crystal & case & functional & remark & d$_{TS}$(Hf–F) of the bond formed in the reaction [Å] & d$_{TS}$(N–Hf) of the bond formed in the reaction [Å] & d$_{TS}$(Hf–N) of the bond cleaved in the reaction [Å] & d$_{TS}$(F–Hf) of the bond cleaved in the reaction [Å] & lower bound on ν$_{imag}$ of the transition state [cm-1] & ΔZPE‡ relative to the separated reactants [eV] \\
\hline
amorphous HfO$_2$ with 6.7 × 10¹⁴ F atoms/cm² & reaction F* + Hf(NEtMe)4 → NEtMe* + HfF(NEtMe)3 (Hf(NEtMe)4 = tetrakis(ethylmethylamido)hafnium), 1.19 nm² periodic slab model & r2SCAN+rVV10 & crowded by its periodic images; one patch of a glass that a learned potential made; the slab has a lower form & 2.12 & 2.17 & 2.89 & 2.13 & 53 & 0.20 \\